[r²SCAN] ScNiZn4 [Pmma]: plasma frequency = 4.30 eV, rms Fermi velocity = 5.13 ×10⁵ m/s, resistivity times mean free path = 14.5 ×10⁻¹⁶ Ω m², lowest plasma frequency = 3.14 eV, highest plasma frequency = 5.60 eV, resistivity times mean free path along best axis = 9.16 ×10⁻¹⁶ Ω m²
[r²SCAN] Fe3Ni12Ge [P4/mmm]: plasma frequency = 4.43 eV, rms Fermi velocity = 3.72 ×10⁵ m/s, resistivity times mean free path = 13.0 ×10⁻¹⁶ Ω m², lowest plasma frequency = 4.05 eV, highest plasma frequency = 4.60 eV, resistivity times mean free path along best axis = 11.9 ×10⁻¹⁶ Ω m²
[r²SCAN] CeFeH5 [Immm]: plasma frequency = 2.27 eV, rms Fermi velocity = 1.84 ×10⁵ m/s, resistivity times mean free path = 33.6 ×10⁻¹⁶ Ω m², lowest plasma frequency = 0.26 eV, highest plasma frequency = 3.91 eV, resistivity times mean free path along best axis = 11.4 ×10⁻¹⁶ Ω m²
[r²SCAN] IrCuB [Fdd2]: plasma frequency = 2.45 eV, rms Fermi velocity = 4.21 ×10⁵ m/s, resistivity times mean free path = 38.4 ×10⁻¹⁶ Ω m², lowest plasma frequency = 2.17 eV, highest plasma frequency = 2.84 eV, resistivity times mean free path along best axis = 31.1 ×10⁻¹⁶ Ω m²